crystal, case, theory, remark, result
reaction Ta(N(CH3)2)5(NH)* → Ta(N(CH3)2)5* + NH* on N-terminated ε-TaN(10-11), -, r²SCAN+rVV10//rev-vdW-DF2, this method puts whole depositions too far uphill, "reaction energy E_rxn, non-interacting separate adsorbates -0.64 eV"
amorphous In-Ga-Zn-O (In:Ga:Zn = 1:3:6), "In atom (neighbours O at 2.04, 2.09, 2.18, 2.18 and 2.42 Å; nearest metal Ga at 3.04 Å; 5.27 Å from the defect) at an O vacancy holding one H (charge 0; as H on metal; the missing O was bonded to 2 In, 1 Ga and 1 Zn; nearest metals In at 1.9 Å, Zn at 2.0 Å, Ga at 2.6 Å, In at 2.6 Å and Zn at 3.0 Å)", LAK on r²SCAN geometries, a learned potential made the glass; this form is never the stable one in HSE06, local s spin magnetization inside the PAW sphere 0.003 electrons; p-electron spin moment of the atom within its PAW sphere 0.004 electrons; d spin density integrated over the atom's PAW sphere 0.007 electrons
reaction W(Cp)* + H* → W* + CpH* on W(110), -, optB88-vdW//rev-vdW-DF2, this method puts whole depositions too far uphill, "reaction energy E_rxn, non-interacting separate adsorbates 0.67 eV"
beta-silicon nitride, "H–H complex (Hᵢ–Hᵢ), charge -1, spin 1/2, about Cs symmetry, nucleus: H with 1 H at 0.74 Å, part of the defect, 2.84 Å from the atom with the most spin, mean of 2 alike", DD-PBE0 on HSE06 geometries, this charge is never the stable one, isotropic component of the ¹H hyperfine tensor -0.31 MHz; ¹H anisotropic hyperfine constant b (A∥ = a + 2b) 2.09 MHz; net spin within the atom's Voronoi cell 0.000 electrons